Computed values

Formula  Space group  System  Theory  Remark  Result
SrRh2P2  I4/mmm  -  optB86b-vdW  -  DOS near EF (about ±0.4 eV) 0.664 states/eV per atom
Sr3AlO  Pm-3m  -  HSE06 hybrid DFT  doubtful: the cells may be in different spin or electronic states, so their differences needn't come from the stated change  DOS near EF (about ±0.4 eV) 0.571 states/eV per atom
Ti2Pd2GaSb(110)  I-42d  6.4 Å film  DFT (PBEsol)  -  calculated electronic band gap 0.00 eV
Zr6SiSb2  P31m  Zr-site Ta (12-fold site), 1 in 18  DFT-LDA  -  DOS near EF (about ±0.4 eV) 0.743 states/eV per atom
TiIn(100)  Pmma  9.7 Å film  HSEsol  doubtful: it includes the strain energy of another functional's geometry  E_surf 1.35 J m⁻²
ScPt2Zn3  P6/mmm  -  HISS  -  DOS near EF (about ±0.4 eV) 0.389 states/eV per atom
SnTa2S6  P-1  -  r2SCAN+D3(BJ)  -  mean atomic volume 20.5 Å3/atom
Ir4PtAl5(110)  P4/mmm  6.2 Å film  PET-OMAD-S (machine-learned potential)  -  E_surf 1.81 J m⁻²
CsCaMnCl6  C2  neutral Cu interstitial, 27-atom cell  AM05  doubtful: the moment doesn't fit the electron count, so bands are partly filled on this k-mesh  total spin magnetic moment of the cell 14.14 μB; largest atomic spin magnetic moment 4.439 μB
Ba2Ti2O5  P4/mmm  neutral Ba-on-Ti antisite, 36-atom cell, from the pure elements  PET-MAD-S 1.6 (machine-learned potential)  -  defect formation enthalpy ΔHf 1.56 eV
Ag2AuIn2Sb2  P-1  -  r2SCAN meta-GGA  -  mean atomic volume 24.4 Å3/atom
Ca3Mg4(10-10)  P63/m  8.1 Å film  HSE06 hybrid DFT  -  DOS near EF (about ±0.2 eV) 0.637 states/eV per atom
MgCoNi2N  P4/mmm  -  r2SCAN meta-GGA  -  cell length a 3.811 Å; unit cell dimension c 3.727 Å
SiTe  Cmc21  -  optPBE-vdW  -  mean atomic volume 30.0 Å3/atom
montroydite (HgO)  -  Hg-site Bi, 1 in 16  r2SCAN+D3(BJ)  -  calculated ε(lowest unoccupied) − ε(highest occupied) 0.000 eV
AgCo4MnTe8  F-43m  -  MACE-MPA-0 (machine-learned potential)  -  isotropic Poisson ratio (VRH) 0.327; longitudinal acoustic velocity (polycrystalline average) 3.449 km s⁻¹; polycrystalline transverse sound velocity 1.748 km s⁻¹; Debye temperature from elastic constants 203.9 K